Calculated properties

PBE0-D3(BJ)/SMD//B3LYP-D4 gives the aqueous cleavage of the Si-O bond of Si(OH)2-O in the ring Si(OH)2O(Si(OH)2O) (a cluster model of strained SiO2) by HF with H3O⁺ (3 further explicit waters, etchant at 1 mol/L, its parts already together, associative path) (remark: this method missed its lab check) a ΔG(INT) vs. separated reactants (adduct, 25 °C) of -8.1 kJ mol⁻¹. PBE0-D3(BJ)/SMD//B3LYP-D4 predicts that the aqueous oxidation of the Si-Sb bond of SiH2(OH)-SbH2 (a cluster model of antimony-doped silicon) by peracetic acid (3 further explicit waters, etchant at 1 mol/L, multistep oxidation) (remark: this method missed its lab check) has a ΔG(INT) vs. separated reactants (adduct, 25 °C) of 74.2 kJ mol⁻¹ and a ΔG_TS2 relative to the separated reactants, concerted Sb-O formation, Si-Sb and O-O scission and 2 H transfers, 25 °C of 73.8 kJ mol⁻¹. LC-ωPBE-D3(BJ)/SMD//B3LYP-D4 gives the aqueous cleavage of the Ga-Sb bond of GaCl2(H2O)-SbH2 (a cluster model of GaSb) by acid hydrolysis with H3O⁺ (3 further explicit waters, etchant at 1 mol/L, hydrolysis) (remark: this method missed its lab check; includes the metal's uptake of water; the metal may hold too few waters) a free energy of the intermediate with respect to the isolated reactants at 25 °C (bond unbroken, no new group on the metal center except water) of 41.6 kJ mol⁻¹. r²SCAN-D4/SMD//B3LYP-D4 gives the aqueous cleavage of the Zn-O bond of Zn(OH)(H2O)2-OZn(OH)(H2O)2 (a cluster model of an oxide of In, Ga, Zn or Sn, such as IGZO or ITO) by H2O2 (keeping its O-O bond) (3 further explicit waters, etchant at 1 mol/L, a path on which the metal first binds the new group) (remark: this method missed its lab check; includes the metal's uptake of water; the metal may hold too few waters; forms with a further bridge, which can be much lower, were left out) a Gibbs free energy change from the separated reactants to the bond-intact intermediate bearing a new non-water ligand on the metal center at 25 °C of -19.5 kJ mol⁻¹ and a G(product complex) − G(separated reactants) at 25 °C of -7.2 kJ mol⁻¹. LC-ωPBE-D3(BJ)/SMD//B3LYP-D4 predicts that the aqueous oxidation of the Ge-Sn bond of Ge(OH)3-SnH3 (a cluster model of GeSn) by peracetic acid (3 further explicit waters, etchant at 1 mol/L, multistep oxidation) (remark: this method missed its lab check) has a ΔG(INT) vs. separated reactants (adduct, 25 °C) of 38.6 kJ mol⁻¹ and a ΔG_TS2 relative to the separated reactants, concerted Sn-O formation, Ge-Sn and O-O scission and 2 H transfers, 25 °C of 118.2 kJ mol⁻¹. DLPNO-CCSD(T)/CBS//B3LYP-D4 plus ωB97M-V/SMD solvation gives aqueous Si-C hydrolysis of low-k OSG (cluster model SiF3-CH3) (1 further explicit water, in pure water, associative path) (remark: this method missed its lab check) a ΔG(INT) vs. separated reactants (adduct, 25 °C) of 37.7 kJ mol⁻¹ and a ΔG‡ of TS2 for Si–C cleavage with 2 H transfers at 25 °C, measured from the separated reactants of 178.6 kJ mol⁻¹. ωB97M-V/C-PCM//B3LYP-D4 predicts that aqueous-phase V–O bond scission by HF + H3O⁺ in the V2O5 model cluster VO(OH)2-OVO(OH)2 (3 further explicit waters, etchant at 1 mol/L, its parts already together, a path on which the metal first binds the new group) (remark: this method missed its lab check; includes the metal's uptake of water; the metal may hold too few waters; forms with a further bridge, which can be much lower, were left out) has a Gibbs free energy change from the separated reactants to the bond-intact intermediate bearing a new non-water ligand on the metal center at 25 °C of 20.7 kJ mol⁻¹.